DFT results

## the reaction CHOH* → HCO* + H* on Mo/Si-terminated tetragonal MoSi2(110)
harmonic transition-state theory on optB88-vdW//rev-vdW-DF2 results
remark: the same calculation in rev-vdW-DF2 missed its lab check on barriers
log10 of the rate constant of the forward reaction in s⁻¹ at 200 °C: 9.7
log10 of the rate constant of the forward reaction in s⁻¹ at 300 °C: 10.2
log10 of the rate constant of the forward reaction in s⁻¹ at 400 °C: 10.7
300 °C reverse rate constant per site at unit coverages, log10(k/s⁻¹): 0.0

## amorphous In-Ga-Zn oxide (In:Ga:Zn = 1:1:2), O atom (neighbours Ga at 1.85 Å (which has 4 O), Zn at 1.92 Å (5 O), In at 2.04 Å (5 O); 3.28 Å from the defect) at an O vacancy (charge 0; the missing O was bonded to 1 In, 1 Ga and 2 Zn; nearest metals Ga at 1.6 Å, In at 1.6 Å, Zn at 2.7 Å, Zn at 2.9 Å and Ga at 3.1 Å)
r²SCAN results
remark: such values missed their lab check; a learned potential made the glass
¹⁷O quadrupolar coupling constant C_Q: 5.47 MHz
quadrupolar asymmetry: 0.20

## HfZrO4 (Pc), N on O's site next to N on O's site, polar orthorhombic phase, Hf and Zr in alternate (001) planes, charge -1, spin 1/2, on the O site with 2 Hf and 1 Zr at a mean 2.11 Å and the O site with 2 Hf and 2 Zr at a mean 2.19 Å, about C1 symmetry, nucleus: N with 2 Hf at 2.10 to 2.17 Å and 1 Zr at 2.21 Å, part of the defect and with the most spin
HSE06 results
remark: this charge is never the stable one
¹⁴N Fermi contact hyperfine constant: 19.2 MHz
axial part b of the ¹⁴N hyperfine interaction (A∥ = a_iso + 2b): 36.1 MHz
¹⁴N nuclear quadrupole coupling constant: 5.90 MHz
η_EFG: 0.14
∫(ρ↑ − ρ↓) dV over the atom's Voronoi cell: 0.818 electrons
s-projected spin magnetization within the atom's PAW sphere: 0.017 electrons

## O substituting for C close to the interface of SiO2 with the polar 4H-SiC surfaces, 0.5 Å into the 4H-SiC from interface 1, the Si face, (0001), of 4H-SiC against SiO2, at a site bonded to 4 Si, Fermi level at the VBM of 4H-SiC, against O2 molecules and graphite
HISS results
remark: one site in one model; its depth differs with its charge; not checked against measurements
defect formation energy E_f for q = +1: -2.96 eV